Computed values

InNi<sub>2</sub>Sb (space group Fm-3m), P = 4 GPa | DFT-PBE | volume per atom: 16.2 Å3/atom
wurtzite GaP (space group P6<sub>3</sub>mc) | GLLB-SC | hole effective mass (harmonic mean over directions): 0.300 m_0; vs expt.: GaP (F-43m): hole mass = 0.5 m_e (298 K)
Ni<sub>2</sub>OSCl<sub>2</sub> (space group Pmm2) | revTPSS | density of states within about 0.2 eV of the Fermi energy: 0.411 states/eV per atom | spin polarization ratio near the Fermi energy: 28.51 % | largest on-site spin moment: 0.570 μB
PbCdO<sub>2</sub> (space group P4/nmm) | rev-vdW-DF2 | formation energy from the elements: -1.07 eV per atom